r²SCAN molecular dynamics gives the recoil ejection of O from the surface of bare rutile TiO2(110) (kick along the outward normal to the O atom, which has 3 O-Ti bonds to the surface and lies 1.11 Å below the highest atom, 1.15 nm² cell at 0 K, one trajectory after a recoil of 11.02 eV) a restoring force on the oxygen atom at t = 4.73 fs of 3.06 eV/Å, a restoring force on the oxygen atom at t = 9.81 fs of 5.55 eV/Å, a restoring force on the oxygen atom at t = 14.77 fs of 5.80 eV/Å, a restoring force on the oxygen atom at t = 22.36 fs of 2.75 eV/Å, a restoring force on the oxygen atom at t = 31.95 fs of 1.83 eV/Å and a restoring force on the oxygen atom at t = 43.61 fs of 0.96 eV/Å. r²SCAN molecular dynamics gives the recoil ejection of O from the surface of bare IrO2(110) (kick along the outward normal to the O atom, which has 2 O-Ir bonds to the surface and is outermost, 1.20 nm² cell at 0 K, one trajectory after a recoil of 5.914 eV) a restoring force on the oxygen atom at t = 6.71 fs of 4.69 eV/Å, a restoring force on the oxygen atom at t = 15.31 fs of 3.00 eV/Å, a restoring force on the oxygen atom at t = 27.45 fs of 1.67 eV/Å, a restoring force on the oxygen atom at t = 41.66 fs of 0.78 eV/Å and a restoring force on the oxygen atom at t = 65.66 fs of 0.28 eV/Å. r²SCAN molecular dynamics gives the recoil ejection of O from the surface of monolayer of MoS2, then modified (S replaced by 2 O: 2.9 per nm²) (kick along the outward normal to the O atom, which has 1 O-Mo bond to the surface and is outermost, 1.40 nm² cell at 0 K, one trajectory after a recoil of 7.327 eV) a restoring force on the oxygen atom at t = 6.16 fs of 5.67 eV/Å, a restoring force on the oxygen atom at t = 14.32 fs of 3.16 eV/Å, a restoring force on the oxygen atom at t = 25.3 fs of 1.66 eV/Å, a restoring force on the oxygen atom at t = 39.79 fs of 0.84 eV/Å and a restoring force on the oxygen atom at t = 60.45 fs of 0.29 eV/Å. r²SCAN molecular dynamics predicts that the recoil ejection of O from the surface of p(2×2)-reconstructed Ge(100) slab (initially adsorbate-free, tilted dimers) with O added at a surface density of 0.8 nm⁻² (kick along the outward normal to the O atom, which has 2 O-Ge bonds to the surface and is outermost, 1.28 nm² cell at 0 K, one trajectory after a recoil of 7.036 eV) has a restoring force on the oxygen atom at t = 5.98 fs of 3.35 eV/Å, a restoring force on the oxygen atom at t = 12.84 fs of 4.35 eV/Å, a restoring force on the oxygen atom at t = 20.2 fs of 3.27 eV/Å, a restoring force on the oxygen atom at t = 32.3 fs of 1.00 eV/Å, a restoring force on the oxygen atom at t = 47.17 fs of 0.59 eV/Å and a restoring force on the oxygen atom at t = 64.37 fs of 0.35 eV/Å. r²SCAN molecular dynamics predicts that the recoil ejection of O from the surface of fluorinated bixbyite In2O3(111) (3.4 bridging F nm⁻²) (kick 50° from the outward normal at a random open azimuth to the O atom, which has 3 O-In bonds to the surface and lies 0.63 Å below the highest atom, 1.78 nm² cell at 0 K, one trajectory after a recoil of 7.463 eV) has a restoring force on the oxygen atom at t = 9.05 fs of -0.81 eV/Å, a restoring force on the oxygen atom at t = 17.58 fs of 2.09 eV/Å, a restoring force on the oxygen atom at t = 26.25 fs of 1.96 eV/Å, a restoring force on the oxygen atom at t = 38.73 fs of 1.66 eV/Å, a restoring force on the oxygen atom at t = 54.97 fs of 0.79 eV/Å and a restoring force on the oxygen atom at t = 84.12 fs of 0.21 eV/Å.